Task: estimate the r2SCAN result for BaMg(SeO4)2 (space group R-3).
Answer: dE_g/dP 25.9 meV/GPa, calculated derivative of the band gap with respect to ln V -1.29 eV, calculated aV (lowest direct gap) -1.06 eV and K 49.7 GPa

Q: What does r2SCAN give for Ca2NbO3N (space group Cmc2_1)?
A: The elastic stiffness C44 is 52.7 GPa, the elastic stiffness C55 is 61.4 GPa and the elastic stiffness C66 is 60.9 GPa.

Q: What does r²SCAN+rVV10 give for K2PdPo2 (space group Immm)?
A: The average Bader volume of K is 23.2 Å³, the average Bader volume of Pd is 27.4 Å³ and the average Bader volume of Po is 48.3 Å³.

Task: estimate the r2SCAN result for Sr3CaZn2 (space group P4mm).
Answer: average Bader volume of Sr 29.1 Å³, average Bader volume of Ca 25.1 Å³ and average Bader volume of Zn 50.0 Å³

Task: estimate the r2SCAN result for Pd2AsO4 (space group P-1).
Answer: bulk modulus K 57 GPa

Q: What does r²SCAN+rVV10 give for KLaTe4 (space group P4/nbm)?
A: The NN Te–Te separation is 2.79 angstrom, the La–Te nearest-neighbor distance is 3.33 angstrom and the K–Te nearest-neighbor distance is 3.62 angstrom.

Q: What does r²SCAN+rVV10 give for K3CuCl5 (space group Ibam)?
A: The Cu–Cl nearest-neighbor distance is 2.23 angstrom and the K–Cl nearest-neighbor distance is 3.03 angstrom.

Task: estimate the r2SCAN result for Er5Co4Si14 (space group P2_1/c).
Answer: μ_net without 4f moments 1.34 μB per formula unit, μ₀M (excl. 4f moments) 0.043 T and degree of spin polarisation at the Fermi energy in per cent (4f moments omitted) 20